According to LDA, Ga substituting for Zn (site 1 of 5) in MgZn5SeTe5 (P1) (1 in 10) (remark: doubtful: it includes the strain energy of another functional's geometry) has a substitution energy of 0.7 eV. According to PET-OMat-S (machine-learned potential), Fe_Al in intermetallic HfZrInAl (P4mm) (1/8 substitution) has a substitution energy of 0.8 eV. At the r²SCAN level, I_Se in magnesium copper gallium selenide (Mg₂CuGaSe₄) (I-42m) (1/20 substitution) shows a substitution energy of 1.7 eV. At the HSE06 level, Au_Al in cobalt aluminum silicide (Co₂AlSi₂) (P-3m1) (1/6 substitution) (remark: doubtful: it includes the strain energy of another functional's geometry) shows a substitution energy of 2.8 eV. According to PET-OMat-S (machine-learned potential), Pb_Rh in Rh (1/27 substitution) has a substitution energy of 1.1 eV. According to PBEsol, Mn substituting for V in K2H2VOF5 (C2/c) (1 in 4) has a substitution energy of 1.6 eV. According to r²SCAN, Cr_Y in rock-salt YN (1/16 substitution) has a substitution energy of 3.7 eV. At the r²SCAN level, Fe_Cu in copper mercury tin telluride (Cu₂HgSnTe₄) (I-42m) (1/8 substitution) shows a substitution energy of 0.6 eV. At the optPBE-vdW level, Co_Ni (next to 3 Ge) in La₂Ni₂GeSi (P-6m2) (1/8 substitution) shows a substitution energy of 0.6 eV. At the HSE06 level, Br_S (next to 1 Ag, 1 In and 2 Sb) in AgInSbS₄ (Imma) (1/16 substitution) (remark: doubtful: the cells may differ in a second way, such as a distortion that only some of them made, so their differences needn't come from the stated change) shows a substitution energy of -0.9 eV. At the MACE-MPA-0 (machine-learned potential) level, Cl substituting for Cu in CuBC4N4 (P-43m) (1 in 4) shows a substitution energy of 2.8 eV. According to TM, Fe_Ru in Ru₂GeSi (Fm-3m) (1/16 substitution) (remark: doubtful: it includes the strain energy of another functional's geometry) has a substitution energy of 0.7 eV.